| Formula | Symmetry | System | Theory | Remark | Result |
|---|---|---|---|---|---|
| CdZnS2 | P3m1 | +4.5% biaxial strain in the (0001) plane, other dimensions held | Stillinger-Weber (force field) | - | total energy per atom referenced to zero strain 50.20 meV per atom; average in-plane stress (σ<sub>xx</sub> + σ<sub>yy</sub>)/2 (tensile > 0) 7.436 GPa |
| Ge<sub>2</sub>MgO<sub>6</sub>Zn | #146 | -0.8% uniaxial deformation along [11-20] | DFT (PBEsol) | - | total energy per atom referenced to zero strain 0.533 meV per atom; tension-positive uniaxial stress -2.150 GPa |
| intermetallic LiIrAu | #74 | -2.4% uniaxial deformation along [100] | DFT (PBEsol) | doubtful | total energy per atom referenced to zero strain 8.672 meV per atom |
| anti-Ruddlesden-Popper Ba4Sb2O | I4/mmm | +1.5% uniaxial strain along [110] | DFT (r2SCAN) | - | total energy per atom referenced to zero strain 1.413 meV per atom; tension-positive uniaxial stress 0.889 GPa |
| TiNbAl6 | C2/m | +2% biaxial strain in the (100) plane, other dimensions held | MACE-MPA-0 (machine-learned potential) | - | total energy per atom referenced to zero strain 12.97 meV per atom; average in-plane stress (σ<sub>xx</sub> + σ<sub>yy</sub>)/2 (tensile > 0) 6.321 GPa |
| ordered Zr<sub>0.25</sub>Ti<sub>0.75</sub>O<sub>2</sub> | #115 | -0.75% uniaxial deformation along [110] | DFT (PBEsol) | - | total energy per atom referenced to zero strain 0.338 meV per atom; tension-positive uniaxial stress -1.111 GPa |
| Hg4ZnTe5 | I-4m2 | +0.75% biaxial strain in the (110) plane | AM05 | - | total energy per atom referenced to zero strain 0.474 meV per atom; average in-plane stress (σ<sub>xx</sub> + σ<sub>yy</sub>)/2 (tensile > 0) 0.281 GPa |
| ordered Sc<sub>0.5</sub>In<sub>0.5</sub>N | #166 | -4.5% uniaxial deformation along [0001] | optB88-vdW | - | total energy per atom referenced to zero strain 23.74 meV per atom; tension-positive uniaxial stress -13.43 GPa |
| intermetallic Ta<sub>2</sub>W | #69 | +1.5% uniaxial deformation along [100] | PET-OMAD-S (machine-learned potential) | - | total energy per atom referenced to zero strain 1.483 meV per atom; tension-positive uniaxial stress 1.864 GPa |
| Ca3AsSb | Pm-3m | +1.2% uniaxial strain along [110] | PET-OMat-S (machine-learned potential) | - | total energy per atom referenced to zero strain 0.659 meV per atom; tension-positive uniaxial stress 0.535 GPa |
| ordered ZnS<sub>0.5</sub>Se<sub>0.5</sub> | #156 | +1% uniaxial deformation along [11-20] | DFT (PBE) | - | total energy per atom referenced to zero strain 0.480 meV per atom; tension-positive uniaxial stress 0.771 GPa |
| Sc<sub>3</sub>InO<sub>6</sub> (scandium indium oxide) | #146 | under uniaxial strain of -3.6% in the [0001] direction, other dimensions fixed | MACE-MPA-0 (machine-learned potential) | - | total energy per atom referenced to zero strain 12.36 meV per atom; tension-positive uniaxial stress -8.965 GPa |
| ordered TiSi<sub>0.5</sub>Ge<sub>1.5</sub> | #21 | (001) in-plane biaxial strain of -2% | DFT (PBEsol) | - | total energy per atom referenced to zero strain 11.57 meV per atom; average in-plane stress (σ<sub>xx</sub> + σ<sub>yy</sub>)/2 (tensile > 0) -6.391 GPa |
| TiSnS3Te | P3m1 | +1% biaxial strain in the (0001) plane | DFT (LDA) | - | total energy per atom referenced to zero strain 1.818 meV per atom; average in-plane stress (σ<sub>xx</sub> + σ<sub>yy</sub>)/2 (tensile > 0) 1.444 GPa |
| rutile stannic oxide | #136 | +1.5% uniaxial deformation along [001] | rigid-ion Morse (force field) | - | total energy per atom referenced to zero strain 2.862 meV per atom; tension-positive uniaxial stress 5.093 GPa |
| monoclinic zirconium oxide | - | +2% uniaxial deformation along [010] | rigid-ion Morse (force field) | - | total energy per atom referenced to zero strain 4.688 meV per atom; tension-positive uniaxial stress 6.582 GPa |
| InPb4Te5 | I4/mmm | -2% uniaxial strain along [100] | DFT (PBEsol) | - | total energy per atom referenced to zero strain 1.816 meV per atom; tension-positive uniaxial stress -0.914 GPa |
| ordered Sc<sub>0.75</sub>Al<sub>0.25</sub>N | #65 | +1.6% biaxial strain in (001), no Poisson relaxation | PET-OMAD-S (machine-learned potential) | - | total energy per atom referenced to zero strain 8.501 meV per atom; average in-plane stress (σ<sub>xx</sub> + σ<sub>yy</sub>)/2 (tensile > 0) 7.821 GPa |
| Cl<sub>12</sub>Cs<sub>4</sub>LiNaSb<sub>2</sub> | #139 | -3% uniaxial deformation along [001] | PET-OMat-S+D3(BJ) (machine-learned potential) | - | total energy per atom referenced to zero strain 4.588 meV per atom; tension-positive uniaxial stress -1.673 GPa |
| KFeTe<sub>2</sub> (potassium iron telluride) | #15 | +3% biaxial strain in (010), no Poisson relaxation | DFT (PBEsol) | doubtful: it includes the strain energy of another functional's geometry | total energy per atom referenced to zero strain 23.94 meV per atom |
| ScAuSi (scandium gold silicide) | #187 | (0001) in-plane biaxial strain of -0.5% | DFT (r2SCAN) | - | total energy per atom referenced to zero strain 0.915 meV per atom; average in-plane stress (σ<sub>xx</sub> + σ<sub>yy</sub>)/2 (tensile > 0) -1.628 GPa |
| Ge<sub>7</sub>Si<sub>5</sub> | #156 | (10-10) in-plane biaxial strain of +3% | GFN1-xTB (tight binding) | - | total energy per atom referenced to zero strain 17.54 meV per atom; average in-plane stress (σ<sub>xx</sub> + σ<sub>yy</sub>)/2 (tensile > 0) 3.851 GPa |
| Mo4S7Se | Pm | -4.5% biaxial strain in the (001) plane, other dimensions held | GFN1-xTB (tight binding) | doubtful: it relaxed to a cell whose proportions differ from the given one's by over 8% | total energy per atom referenced to zero strain 46.53 meV per atom; average in-plane stress (σ<sub>xx</sub> + σ<sub>yy</sub>)/2 (tensile > 0) -9.931 GPa |
| ordered W<sub>0.75</sub>Mo<sub>0.25</sub> | #10 | -1.5% uniaxial deformation along [100] | SevenNet-l3i5 (machine-learned potential) | - | total energy per atom referenced to zero strain 2.655 meV per atom; tension-positive uniaxial stress -3.551 GPa |
| intermetallic ZrTi<sub>5</sub> | #187 | +2% uniaxial deformation along [11-20] | EAM (force field) | - | total energy per atom referenced to zero strain 1.724 meV per atom; tension-positive uniaxial stress 1.377 GPa |
| BaSrTi2O6 | Fm-3m | +1.5% biaxial strain in the (001) plane | DFT (PBEsol) | - | total energy per atom referenced to zero strain 5.877 meV per atom; average in-plane stress (σ<sub>xx</sub> + σ<sub>yy</sub>)/2 (tensile > 0) 5.113 GPa |
| Ba<sub>3</sub>ZrTi<sub>2</sub>O<sub>9</sub> (barium zirconium titanium oxide) | #123 | (001) in-plane biaxial strain of +0.5% | PET-MAD-S 1.6 (machine-learned potential) | - | total energy per atom referenced to zero strain 0.698 meV per atom; average in-plane stress (σ<sub>xx</sub> + σ<sub>yy</sub>)/2 (tensile > 0) 1.641 GPa |
| phosphorus(III) bromide | #173 | +1% biaxial strain in (0001), no Poisson relaxation | r²SCAN+D3(BJ) | - | total energy per atom referenced to zero strain 0.168 meV per atom; average in-plane stress (σ<sub>xx</sub> + σ<sub>yy</sub>)/2 (tensile > 0) 0.141 GPa |
| SSeW | #164 | (0001) in-plane biaxial strain of -2.4% | PET-OMat-S+D3(BJ) (machine-learned potential) | - | total energy per atom referenced to zero strain 17.57 meV per atom; average in-plane stress (σ<sub>xx</sub> + σ<sub>yy</sub>)/2 (tensile > 0) -6.466 GPa |
| SnSiO4 | Cmmm | -0.75% biaxial strain in the (001) plane | DFT (PBE) | - | total energy per atom referenced to zero strain 1.572 meV per atom; average in-plane stress (σ<sub>xx</sub> + σ<sub>yy</sub>)/2 (tensile > 0) -2.956 GPa |
| intermetallic CoAg | #156 | -1.5% biaxial strain in (0001), no Poisson relaxation | SevenNet-l3i5 (machine-learned potential) | - | total energy per atom referenced to zero strain 7.142 meV per atom; average in-plane stress (σ<sub>xx</sub> + σ<sub>yy</sub>)/2 (tensile > 0) -5.546 GPa |
| β-tin(IV) nitride | - | under uniaxial strain of +1.5% in the [0001] direction, other dimensions fixed | SevenNet-l3i5+D3(BJ) (machine-learned potential) | - | total energy per atom referenced to zero strain 2.718 meV per atom; tension-positive uniaxial stress 3.346 GPa |